With optB88-vdW, we obtain for P substituting for Mg in rock-salt MgSe (space group Fm-3m) (1 in 16) a cell spin magnetic moment of 1 Bohr magnetons and a maximum spin magnetic moment on a single atom of 0.546 Bohr magnetons.